First-principles data

At the PBEsol level, VNiCoGa in F-43m shows a density of states N(E) averaged over approximately EF ± 0.2 eV of 1.181 states/eV per atom, a ⟨vF⟩ of 1.630 10⁵ m/s, a spin polarization ratio near the Fermi energy of -22.90 % and a largest local magnetic moment (spin contribution) of 0.422 μ_B. According to PBEsol, Fe2Co7 in P-31m has a density of states N(E) averaged over approximately EF ± 0.2 eV of 1.057 states/eV per atom, a spin polarization ratio near the Fermi energy of -64.18 % and a largest local magnetic moment (spin contribution) of 2.430 μ_B. According to r²SCAN+SOC, MgHf4N5 in Immm (on the lattice of MgTi4N5) has a density of states N(E) averaged over approximately EF ± 0.2 eV of 0.177 states/eV per atom. According to PBEsol, MgGaB4 in Immm has a density of states N(E) averaged over approximately EF ± 0.2 eV of 0.184 states/eV per atom.